DFT results

* trigonal Zr₂TiVS₈ (space group P-3m1, No. 164): r2SCAN+D3(BJ) enthalpy of formation -1.5 eV/atom
* tetragonal Sr₂Ti₂Sb₂OF₂ (space group I4/mmm, No. 139): GGA-PBEsol volume per atom 19 A^3/atom
* orthorhombic MnAl₂Ge (space group Cmcm, No. 63), spins antiparallel between neighbouring (100) planes: r²SCAN volume per atom 15 A^3/atom
* tetragonal Mn₃Ir (space group I4/mmm, No. 139): r²SCAN (remark: doubtful) electronic DOS in a window of about ±0.2 eV centered on the Fermi energy 0.642 states/eV per atom, spin polarization P close to the Fermi level 27.96 %, max. atomic spin moment ms 2.993 Bohr magnetons [measured: Mn3Ir (phase not stated): ordered moment 2.6 μB (for Mn)]
* tetragonal ScHfCoZn (space group P4mm, No. 99), spins antiparallel between neighbouring (100) planes: r²SCAN (remark: doubtful: it includes the strain energy of another functional's geometry) energy difference ΔE relative to the calculation started from ferromagnetic (FM) order 69.51 meV per Co atom
* tetragonal Nb₂Ni (space group I4/mcm, No. 140): mBEEF (remark: doubtful: it includes the strain energy of another functional's geometry) enthalpy of formation -0.2 eV/atom
* trigonal KTlHg₂Sb₂ (space group P-3m1, No. 164): HSE enthalpy of formation -0.2 eV/atom
* tetragonal Sc₂Co₉Ga (space group P4/mmm, No. 123): MACE-MPA-0 (machine-learned potential) arithmetic mean of the Voigt and Reuss shear moduli 35.84 GPa, E_Hill 99.69 GPa, C11 173.3 GPa, C12 130.7 GPa, C13 148.9 GPa, C33 166.5 GPa